Simulation summary

Crystal & Space group & Case & Functional & Remark & Result \\
\hline
c-diindium trioxide & - & calcium interstitial ($\mathrm{Ca_{i}}$), in the lowest form on its migration path & r²SCAN & not checked against measurements & lowest principal value of the elastic dipole (positive if it expands the crystal) (charge +2, Fermi level at the valence band top) 16.9 eV; middle principal value of the elastic dipole (positive if it expands the crystal) (charge +2, Fermi level at the valence band top) 16.9 eV; highest principal value of the elastic dipole (positive if it expands the crystal) (charge +2, Fermi level at the valence band top) 17.5 eV \\
indium gallium zinc oxide (InGaZnO$_{4}$) & P2/m & yttrium-for-gallium substitution ($\mathrm{Y_{Ga}}$), with its cations ordered, in its lowest form at each charge & HSE & not checked against measurements & lowest principal value of the elastic dipole (positive if it expands the crystal) (charge 0) 11.8 eV; middle principal value of the elastic dipole (positive if it expands the crystal) (charge 0) 14.6 eV; highest principal value of the elastic dipole (positive if it expands the crystal) (charge 0) 16.0 eV \\
m-hafnium(IV) oxide & - & carbon-vacancy pair ($\mathrm{C_{O}}$–$\mathrm{v_{O}}$), in its lowest form at each charge & r²SCAN & not checked against measurements & lowest principal value of the elastic dipole (positive if it expands the crystal) (charge 0) 3.3 eV; middle principal value of the elastic dipole (positive if it expands the crystal) (charge 0) 5.1 eV; highest principal value of the elastic dipole (positive if it expands the crystal) (charge 0) 8.9 eV \\
α-quartz silicon(IV) oxide & - & vanadium-for-silicon substitution, in its lowest form at each charge & r²SCAN & the supercell may bias an open shell's anisotropy; not checked against measurements & lowest principal value of the elastic dipole (positive if it expands the crystal) (charge 0) 0.6 eV; middle principal value of the elastic dipole (positive if it expands the crystal) (charge 0) 1.0 eV; highest principal value of the elastic dipole (positive if it expands the crystal) (charge 0) 5.5 eV \\
sapphire (aluminum(III) oxide) & - & oxygen-oxygen pair ($\mathrm{O_{i}}$–$\mathrm{O_{i}}$), in its lowest form at each charge & r²SCAN & the supercell may bias an open shell's anisotropy; not checked against measurements & lowest principal value of the elastic dipole (positive if it expands the crystal) (charge +1, Fermi level at the valence band top) 25.6 eV; middle principal value of the elastic dipole (positive if it expands the crystal) (charge +1, Fermi level at the valence band top) 31.7 eV; highest principal value of the elastic dipole (positive if it expands the crystal) (charge +1, Fermi level at the valence band top) 39.4 eV \\
CuAu-I ordered In$_{0.5}$Ga$_{0.5}$As & P$\bar{4}$m2 & chromium interstitial ($\mathrm{Cr_{i}}$), an ordered alloy, in the lowest form on its migration path & HSE & a rival form or path lies close; not checked against measurements & lowest principal value of the elastic dipole (positive if it expands the crystal) (charge +1, Fermi level at the valence band top) 4.7 eV; middle principal value of the elastic dipole (positive if it expands the crystal) (charge +1, Fermi level at the valence band top) 6.5 eV; highest principal value of the elastic dipole (positive if it expands the crystal) (charge +1, Fermi level at the valence band top) 6.5 eV \\
monoclinic zirconium(IV) oxide & - & calcium interstitial ($\mathrm{Ca_{i}}$), in the lowest form on its migration path & r²SCAN & a rival form or path lies close; not checked against measurements & lowest principal value of the elastic dipole (positive if it expands the crystal) (charge +2, Fermi level at the valence band top) 8.5 eV; middle principal value of the elastic dipole (positive if it expands the crystal) (charge +2, Fermi level at the valence band top) 21.0 eV; highest principal value of the elastic dipole (positive if it expands the crystal) (charge +2, Fermi level at the valence band top) 23.3 eV \\
wurtzite aluminium nitride & P6$_{3}$mc & ruthenium-for-aluminum substitution ($\mathrm{Ru_{Al}}$), in its lowest form at each charge & DD-r2SCAN & not checked against measurements & lowest principal value of the elastic dipole (positive if it expands the crystal) (charge 0) 0.7 eV; middle principal value of the elastic dipole (positive if it expands the crystal) (charge 0) 7.0 eV; highest principal value of the elastic dipole (positive if it expands the crystal) (charge 0) 12.7 eV \\
zircon-type hafnium(IV) silicate & - & fluorine-vacancy pair ($\mathrm{F_{O}}$–$\mathrm{v_{O}}$), in the lowest form on its migration path & GGA-PBEsol & a rival form or path lies close; not checked against measurements & lowest principal value of the elastic dipole (positive if it expands the crystal) (charge +1, Fermi level at the valence band top) -8.5 eV; middle principal value of the elastic dipole (positive if it expands the crystal) (charge +1, Fermi level at the valence band top) -3.8 eV; highest principal value of the elastic dipole (positive if it expands the crystal) (charge +1, Fermi level at the valence band top) -0.8 eV \\
anatase titanium(IV) oxide & - & nitrogen-nitrogen pair ($\mathrm{N_{O}}$–$\mathrm{N_{O}}$), in its lowest form at each charge & r²SCAN & not checked against measurements & lowest principal value of the elastic dipole (positive if it expands the crystal) (charge +4, Fermi level at the valence band top) 18.0 eV; middle principal value of the elastic dipole (positive if it expands the crystal) (charge +4, Fermi level at the valence band top) 21.3 eV; highest principal value of the elastic dipole (positive if it expands the crystal) (charge +4, Fermi level at the valence band top) 25.7 eV \\
α-quartz germanium(IV) oxide & - & lithium interstitial ($\mathrm{Li_{i}}$), in the lowest form on its migration path & r²SCAN & not checked against measurements & lowest principal value of the elastic dipole (positive if it expands the crystal) (charge +1, Fermi level at the valence band top) 1.3 eV; middle principal value of the elastic dipole (positive if it expands the crystal) (charge +1, Fermi level at the valence band top) 1.8 eV; highest principal value of the elastic dipole (positive if it expands the crystal) (charge +1, Fermi level at the valence band top) 2.1 eV \\
4H-carborundum & P6$_{3}$mc & antimony interstitial ($\mathrm{Sb_{i}}$), in the lowest form on its migration path & r²SCAN & a rival form or path lies close; not checked against measurements & lowest principal value of the elastic dipole (positive if it expands the crystal) (charge +3, Fermi level at the valence band top) 28.4 eV; middle principal value of the elastic dipole (positive if it expands the crystal) (charge +3, Fermi level at the valence band top) 30.9 eV; highest principal value of the elastic dipole (positive if it expands the crystal) (charge +3, Fermi level at the valence band top) 31.4 eV \\
wurtzite GaN & P63mc & As on N's site next to interstitial H, in its lowest form at each charge & r²SCAN & not checked against measurements & lowest principal value of the elastic dipole (positive if it expands the crystal) (charge -1, Fermi level at the valence band top) 23.5 eV; middle principal value of the elastic dipole (positive if it expands the crystal) (charge -1, Fermi level at the valence band top) 23.8 eV; highest principal value of the elastic dipole (positive if it expands the crystal) (charge -1, Fermi level at the valence band top) 30.4 eV \\
ordered Hf$_{0.5}$Zr$_{0.5}$O$_{2}$ & Pc & aluminum-hydrogen pair ($\mathrm{Al_{Zr}}$–$\mathrm{H_{i}}$), an ordered alloy, in its lowest form at each charge & HSE & not checked against measurements & lowest principal value of the elastic dipole (positive if it expands the crystal) (charge -2, Fermi level at the valence band top) -4.5 eV; middle principal value of the elastic dipole (positive if it expands the crystal) (charge -2, Fermi level at the valence band top) -1.6 eV; highest principal value of the elastic dipole (positive if it expands the crystal) (charge -2, Fermi level at the valence band top) 11.6 eV \\
hexagonal lanthanum sesquioxide & P$\bar{3}$m1 & yttrium-for-lanthanum substitution ($\mathrm{Y_{La}}$), in its lowest form at each charge & DD-r2SCAN & the supercell may bias an open shell's anisotropy; not checked against measurements & lowest principal value of the elastic dipole (positive if it expands the crystal) (charge -1, Fermi level at the valence band top) -3.8 eV; middle principal value of the elastic dipole (positive if it expands the crystal) (charge -1, Fermi level at the valence band top) -2.1 eV; highest principal value of the elastic dipole (positive if it expands the crystal) (charge -1, Fermi level at the valence band top) -1.8 eV \\
L12 scandium trialuminide & Pm$\bar{3}$m & cobalt-for-scandium substitution ($\mathrm{Co_{Sc}}$) & RPBE & not checked against measurements & lowest principal value of the elastic dipole (positive if it expands the crystal) -5.2 eV; middle principal value of the elastic dipole (positive if it expands the crystal) -5.2 eV; highest principal value of the elastic dipole (positive if it expands the crystal) 0.6 eV \\